Calculated properties

According to transition-state theory on optB88-vdW//r2SCAN+rVV10, the reaction MeSH → SMe* + H* (by S-H scission, opening one of the surface's Si-O bonds; MeSH = methanethiol) on a-SiO2 (4.1 OH/nm²) (1.45 nm² cell, gas at 10 Pa) (remark: r2SCAN+rVV10 missed its lab check on sticking probabilities; a lower path may exist; one patch of a glass that a learned potential made; the product can fall back, so it assumes a further step that takes 1 s; the slab has a lower form; with estimated vibrations) has a log10 of the net rate per site in s⁻¹, ignoring competing reactions (150 °C) of -14.2, a log10 of the net rate per site in s⁻¹, ignoring competing reactions (250 °C) of -14.0, a log10 of the net rate per site in s⁻¹, ignoring competing reactions (350 °C) of -13.8 and a log10 of the net rate per site in s⁻¹, ignoring competing reactions (450 °C) of -13.7.